First-principles data

H$_{12}$CrN$_4$Cl$_2$I in #12 / LAK / harmonic average of the effective mass of holes over crystal directions: 3.383 m_0 / maximum local spin moment: 2.931 μB